Within r2SCAN meta-GGA, a (0 0 1)-oriented surface of monoclinic Fe₂CoNi [P2/m] is found to have a surface energy per unit area of 2.0 J/m².

Within r2SCAN+rVV10, the (211) surface of Sr2PtAu [Fm-3m] is found to have a surface energy per unit area of 0.8 J/m².

A (2 0 3)-oriented surface of tetragonal GaSiSb [P4₁2₁2] was studied in r2SCAN meta-GGA, where its surface energy per unit area equals 0.9 J/m².

Within r2SCAN meta-GGA, a (3 1 1)-oriented surface of cubic In₃O₄ [Fd-3m] is found to have a surface energy per unit area of 0.6 J/m².

A (1 0 1)-oriented surface of orthorhombic LiMg₂SbP [Immm] was studied in r2SCAN+rVV10, where its surface energy per unit area equals 0.4 J/m².

Within r2SCAN meta-GGA, a (0 1 0)-oriented surface of orthorhombic La₂SiP₂O₂ [Ibam] is found to have a surface energy per unit area of 0.8 J/m².

Within r2SCAN meta-GGA, a (10-12)-oriented surface of hexagonal NaPd₃Hg₄Tl [P6/mmm] is found to have a surface energy per unit area of 0.7 J/m².

A (0 0 1)-oriented surface of orthorhombic SrZn₂Sb₂ [Pnma] was studied in r2SCAN+rVV10, where its surface energy per unit area equals 0.6 J/m².

Within r2SCAN+rVV10, a (1 1 0)-oriented surface of orthorhombic BPH₆ [Pmn2₁] is found to have a surface energy per unit area of 0.1 J/m².

Within r2SCAN meta-GGA, a (0 0 1)-oriented surface of tetragonal Sr₇Ca₄W₂Re₂O₂₄ [I4₁/a] is found to have a surface energy per unit area of 1.7 J/m².

A (0 0 1)-oriented surface of tetragonal GaZr₂NbO₈ [I-42m] was studied in r2SCAN meta-GGA, where its surface energy per unit area equals 1.1 J/m².

A (1 0 1)-oriented surface of orthorhombic Nd₂BiTe₄ [Imma] was studied in r2SCAN+rVV10, where its surface energy per unit area equals 0.5 J/m².

Within r2SCAN meta-GGA, the (01-13) surface of Sr2PtInGaAs3 [P3m1] is found to have a surface energy per unit area of 0.7 J/m².

Within r2SCAN meta-GGA, a (0 0 1)-oriented surface of orthorhombic Hf₂Nb₅Tc [Pmm2] is found to have a surface energy per unit area of 2.2 J/m².

A (01-11)-oriented surface of trigonal Pt₂Ag [P-3m1] was studied in r2SCAN+rVV10, where its surface energy per unit area equals 1.8 J/m².

Within r2SCAN meta-GGA, a (0 0 1)-oriented surface of orthorhombic WNiB₂ [Pmma] (NSP calculation) is found to have a surface energy per unit area of 2.0 J/m².